First-principles data

compound; space group; case; functional; remark; surface energy σ [J m-2]
LaPt2PdSi2; P-3m1; (11-20) surface, 10.5 Å film; PET-OMAD-S (machine-learned potential); -; 1.48
Y2RhSi2; C2/m, monoclinic; (010)-oriented surface, slab thickness = 6.3 Å; DFT (PBEsol); -; 1.86
ScAl2Si2; P-3m1; (10-11) surface, 9.3 Å film; PET-OMAD-S (machine-learned potential); -; 0.95
YTi2S4I; P4/mmm, tetragonal; (101)-oriented surface, slab thickness = 4.1 Å; DFT-LDA; doubtful: it includes the strain energy of another functional's geometry; 0.47
Sc2Au2Zn3; C2/m, monoclinic; (100)-oriented surface, slab thickness = 4.4 Å; r2SCAN meta-GGA; -; 1.36
MnAu2Ag6; C2/m; (001) surface, 12.1 Å film; SevenNet-l3i5 (machine-learned potential); -; 0.78
CaP3; C2/m, monoclinic; (100)-oriented surface, slab thickness = 7.9 Å; r2SCAN meta-GGA; -; 1.06
CaIrIn4; Pmma, orthorhombic; (001)-oriented surface, slab thickness = 14.9 Å; PET-MAD-S 1.6 (machine-learned potential); -; 0.90
Co4Ni; Immm, orthorhombic; (010)-oriented surface, slab thickness = 5.2 Å; HSE06 hybrid DFT; doubtful: it includes the strain energy of another functional's geometry; 1.75
TaCo2B4; Immm, orthorhombic; (001)-oriented surface, slab thickness = 6.2 Å; HSE06 hybrid DFT; doubtful: it includes the strain energy of another functional's geometry; 3.10
YAu4Sn; P4/mmm, tetragonal; (101)-oriented surface, slab thickness = 13.5 Å; HSE06 hybrid DFT; doubtful: it includes the strain energy of another functional's geometry; 1.02
rock-salt ZrN; Fm-3m; (001) surface, 11.4 Å film; r2SCAN meta-GGA; -; 1.56
Y3PtAl3Ge2; P-62m, hexagonal; (10-10)-oriented surface, slab thickness = 12.0 Å; DFT (PBEsol); -; 1.20
CrGe; P6/mmm, hexagonal; (10-10)-oriented surface, slab thickness = 14.3 Å; HSE06 hybrid DFT; doubtful: it includes the strain energy of another functional's geometry; 1.85
Be2Ru; P6_3/mmc, hexagonal; (10-10)-oriented surface, slab thickness = 11.2 Å; HSE03; doubtful: it includes the strain energy of another functional's geometry; 3.07
V4ZnGeC2; P-6m2, hexagonal; (11-20)-oriented surface, slab thickness = 4.4 Å; PET-OMAD-S (machine-learned potential); -; 2.67